First-principles data

Q: What does PBEsol give for barium dioxide (Immm)?
A: The lowest zone-center optical phonon frequency (negative if imaginary) is 80.46 cm⁻¹.

Task: estimate the PBEsol result for C₄GePb₂Si₂Sn (P1) (-0.5% uniaxial deformation along [001]).
Answer: lowest zone-center optical phonon frequency (negative if imaginary) 84.45 cm⁻¹

Task: estimate the r2SCAN result for BiPb₂Sr (P4/mmm) (-1.6% equibiaxial strain in (110)).
Answer: lowest zone-center optical phonon frequency (negative if imaginary) 11.50 cm⁻¹

Task: estimate the HSE06 result for BaMgO2 (P3121).
Answer: lowest zone-center optical phonon frequency (negative if imaginary) 81.75 cm⁻¹

Q: What does SOGGA give for HgMg₃Se₃Te (P3m1)?
A: The lowest zone-center optical phonon frequency (negative if imaginary) is 21.68 cm⁻¹.

Task: estimate the HSE06 result for CuGa₂Rh (I4̄m2).
Answer: lowest zone-center optical phonon frequency (negative if imaginary) 87.58 cm⁻¹

Task: estimate the optB88-vdW result for niobium disulphide (R3̄m).
Answer: lowest zone-center optical phonon frequency (negative if imaginary) 201.9 cm⁻¹

Task: estimate the PBEsol result for Ga₅HfSc₂ (I4mm).
Answer: lowest zone-center optical phonon frequency (negative if imaginary) 72.88 cm⁻¹, basal-plane resistivity due to electron-phonon scattering at 300 K 40.94 uOhm cm, c-axis electron-phonon resistivity at 300 K 52.33 uOhm cm, electron-phonon coupling strength λ 0.457 and conduction-electron mean free path at 300 K 4.414 nm

Q: What does MACE-MPA-0 (machine-learned potential) give for Fe₂MnNi (I4/mmm)?
A: The lowest zone-center optical phonon frequency (negative if imaginary) is 157.2 cm⁻¹.

Q: What does SevenNet-0+D3(BJ) (machine-learned potential) give for AsGa₄PSb₂ (Pmm2) (under uniaxial strain of +1.5% in the [010] direction, other dimensions fixed)?
A: The lowest zone-center optical phonon frequency (negative if imaginary) is 50.40 cm⁻¹.

Task: estimate the SevenNet-0 (machine-learned potential) result for Co₂NiP₆Si₃ (C2) (ε_biax = +2.4% in the (010) plane, all other strains zero) (remark: doubtful: it relaxed to a cell whose proportions differ from the given one's by over 8%).
Answer: lowest zone-center optical phonon frequency (negative if imaginary) 35.18 cm⁻¹

Q: What does r²SCAN+D3(BJ) give for SeTe₂ (P6₃mc) (under uniaxial strain of +3% in the [11̄00] direction, other dimensions fixed)?
A: The lowest zone-center optical phonon frequency (negative if imaginary) is 18.04 cm⁻¹.

Q: What does MACE-MPA-0 (machine-learned potential) give for InCoF6 (R-3)?
A: The lowest zone-center optical phonon frequency (negative if imaginary) is 82.01 cm⁻¹.

Q: What does GFN1-xTB (tight binding) give for Bi₄GeTe₇ (P3̄m1) (-1% equibiaxial strain in (0001))?
A: The lowest zone-center optical phonon frequency (negative if imaginary) is -147.7 cm⁻¹.

Q: What does r²SCAN+D3(BJ) give for HNSr (Pnma)?
A: The lowest zone-center optical phonon frequency (negative if imaginary) is 87.14 cm⁻¹, the average high-frequency dielectric constant is 4.299 and the zero-frequency electronic refractive index (directional average) is 2.073.

Task: estimate the PBEsol result for Al₂In₂NP₃ (Amm2) (-3% equibiaxial strain in (001)).
Answer: lowest zone-center optical phonon frequency (negative if imaginary) 42.18 cm⁻¹

Task: estimate the PBEsol result for Cs₃FO₄Se (P4̄3m) (with the lattice vectors of Cs₃TeO₄F).
Answer: lowest zone-center optical phonon frequency (negative if imaginary) 34.43 cm⁻¹

Task: estimate the PBEsol result for CN₄Zr₅ (P6̄m2).
Answer: lowest zone-center optical phonon frequency (negative if imaginary) 48.80 cm⁻¹, basal-plane resistivity due to electron-phonon scattering at 300 K 72.40 uOhm cm, c-axis electron-phonon resistivity at 300 K 49.17 uOhm cm, electron-phonon coupling strength λ 0.729 and conduction-electron mean free path at 300 K 2.356 nm

Task: estimate the r2SCAN result for Be₃Hg₃Se₄Te₂ (P3m1).
Answer: lowest zone-center optical phonon frequency (negative if imaginary) 18.72 cm⁻¹

Q: What does PBEsol give for Pt₂ScSrZn (I4̄m2)?
A: The lowest zone-center optical phonon frequency (negative if imaginary) is 85.81 cm⁻¹, the basal-plane resistivity due to electron-phonon scattering at 300 K is 21.65 uOhm cm, the c-axis electron-phonon resistivity at 300 K is 13.90 uOhm cm, the electron-phonon coupling strength λ is 0.210 and the conduction-electron mean free path at 300 K is 10.88 nm.

Task: estimate the PBEsol result for Zr2V3Al (R-3m).
Answer: lowest zone-center optical phonon frequency (negative if imaginary) 69.03 cm⁻¹

Q: What does rVV10 give for FMgO₂Sb (P2₁/m)?
A: The lowest zone-center optical phonon frequency (negative if imaginary) is 86.87 cm⁻¹.

Task: estimate the r2SCAN result for AuBiTe₂ (R3̄m) (with the lattice vectors of InBiTe₂).
Answer: lowest zone-center optical phonon frequency (negative if imaginary) -48.76 cm⁻¹

Q: What does r2SCAN give for AsB₄P₂Sb (R3m)?
A: The lowest zone-center optical phonon frequency (negative if imaginary) is 98.51 cm⁻¹, the mean κ_lat (T = 300 K) is 169.2 W m-1 K-1, the in-plane (⊥ c) lattice thermal conductivity at 300 K is 218.4 W m-1 K-1 and the average κL at 300 K (isotopically pure) is 197.5 W m-1 K-1.